## YBiCl₆ (P3̄, No. 147)
r2SCAN+D4 results
mass density: 4.32 g/cm^3
formation energy with respect to competing phases: 9 meV/atom

## Ba₂FeOsO₆ (Fm3̄m, No. 225)
r2SCAN+U results
mass density: 7.86 g/cm^3

## sodium triborate (Cc, No. 9)
DFT-PBE results
mass density: 1.88 g/cm^3
crystal binding energy relative to isolated atoms: 6.30 eV atom⁻¹
measured: (Na2O)0.25(B2O3)0.75 (alloy, amorphous): density 2.266 g/cm³ (annealed glass, batch composition, Archimedes in kerosene)

## Heusler Cu₂ZrIn
DFT-r2SCAN results
mass density: 8.49 g/cm^3
formation energy with respect to competing phases: -30 meV/atom
crystal binding energy relative to isolated atoms: 4.25 eV atom⁻¹
density of states at the Fermi energy: 0.32 per eV per atom

## Sr₂InTaO₆ (I4/m, No. 87)
DFT-PBE results
mass density: 6.82 g/cm^3
crystal binding energy relative to isolated atoms: 5.90 eV atom⁻¹

## RbTlSe2 (R-3m)
r2SCAN+rVV10 results
mass density: 6.20 g/cm^3
formation energy with respect to competing phases: 111 meV/atom
crystal binding energy relative to isolated atoms: 2.85 eV atom⁻¹

## Th₄Pd₅Bi (Immm, No. 71)
DFT-PBE results
mass density: 11.40 g/cm^3
formation energy with respect to competing phases: 60 meV/atom
crystal binding energy relative to isolated atoms: 5.38 eV atom⁻¹
density of states at the Fermi energy: 0.76 per eV per atom

## K₂HgO₂ (I4/mmm, No. 139)
DFT-PBE results
mass density: 4.59 g/cm^3
formation energy with respect to competing phases: -250 meV/atom
crystal binding energy relative to isolated atoms: 2.72 eV atom⁻¹

## Cr2BrCl3 (Pm)
r2SCAN+rVV10 results
mass density: 3.46 g/cm^3
formation energy with respect to competing phases: 10 meV/atom
crystal binding energy relative to isolated atoms: 3.47 eV atom⁻¹

## LaPtGe (Pnma, No. 62)
DFT-r2SCAN results
mass density: 10.32 g/cm^3
formation energy with respect to competing phases: 62 meV/atom
crystal binding energy relative to isolated atoms: 5.64 eV atom⁻¹
density of states at the Fermi energy: 0.76 per eV per atom

## CuBeP (F4̄3m, No. 216)
DFT-PBE results
mass density: 4.49 g/cm^3
formation energy with respect to competing phases: 88 meV/atom
crystal binding energy relative to isolated atoms: 3.70 eV atom⁻¹

## ZFO (R3m, No. 160)
r2SCAN+U results
mass density: 5.34 g/cm^3
formation energy with respect to competing phases: 18 meV/atom
measured: ZnFe2O4 (Fd-3m): density 5.33 g/cm³ (293 K)

## palladium(II) fluoride (I4₁/amd, No. 141)
DFT-r2SCAN results
mass density: 5.34 g/cm^3
formation energy with respect to competing phases: 70 meV/atom
crystal binding energy relative to isolated atoms: 3.30 eV atom⁻¹
measured: PdF2 (phase not stated): density 5.8 g/cm³ (293 K), cohesive energy 3.46 eV per atom (heats of formation)

## Fe₂(O₂)(P₂O₇) (P1̄, No. 2)
r2SCAN+U results
mass density: 2.76 g/cm^3
formation energy with respect to competing phases: 140 meV/atom

## KScO₂ (Fd3̄m, No. 227)
DFT-r2SCAN results
mass density: 3.59 g/cm^3
formation energy with respect to competing phases: 125 meV/atom
crystal binding energy relative to isolated atoms: 5.54 eV atom⁻¹
measured: KScO2 (α-NaFeO2 type, R-3m): density 3.46 g/cm³ (powder)

## KNiAs (P4/nmm)
DFT-r2SCAN results
mass density: 4.35 g/cm^3
formation energy with respect to competing phases: 61 meV/atom
crystal binding energy relative to isolated atoms: 3.17 eV atom⁻¹
density of states at the Fermi energy: 0.77 per eV per atom

## MoMnP₂ (P6₃/mmc, No. 194)
DFT-r2SCAN results
mass density: 6.33 g/cm^3
formation energy with respect to competing phases: 2 meV/atom
crystal binding energy relative to isolated atoms: 4.54 eV atom⁻¹
density of states at the Fermi energy: 0.44 per eV per atom

## K₃ReO₂(CN)₄ (P1̄, No. 2)
DFT-r2SCAN results
mass density: 2.72 g/cm^3
crystal binding energy relative to isolated atoms: 5.31 eV atom⁻¹

## CsMn₄As₃ (P4/mmm, No. 123)
DFT-r2SCAN results
mass density: 5.04 g/cm^3
formation energy with respect to competing phases: -67 meV/atom
crystal binding energy relative to isolated atoms: 3.36 eV atom⁻¹

## CsSrBi (P4/nmm, No. 129)
DFT-r2SCAN results
mass density: 4.70 g/cm^3
formation energy with respect to competing phases: -71 meV/atom
crystal binding energy relative to isolated atoms: 2.50 eV atom⁻¹

## Na2BaTiSe4 (Fddd), no spin
DFT-PBE results
mass density: 3.85 g/cm^3
crystal binding energy relative to isolated atoms: 3.87 eV atom⁻¹

## Y₂Pd₂In (P4/mbm, No. 127)
DFT-r2SCAN results
mass density: 7.63 g/cm^3
formation energy with respect to competing phases: -12 meV/atom
crystal binding energy relative to isolated atoms: 4.69 eV atom⁻¹
density of states at the Fermi energy: 0.51 per eV per atom

## Ca2Nb2O7 (Fd-3m)
DFT-r2SCAN results
mass density: 4.42 g/cm^3
formation energy with respect to competing phases: 39 meV/atom
crystal binding energy relative to isolated atoms: 6.52 eV atom⁻¹
measured: Ca2Nb2O7 (phase not stated): density 4.496 g/cm³ (from XRD lattice parameters)

## (P₃N₃Cl₆)(Cl₂) (P1, No. 1)
r2SCAN+D4 results
mass density: 1.99 g/cm^3
formation energy with respect to competing phases: 87 meV/atom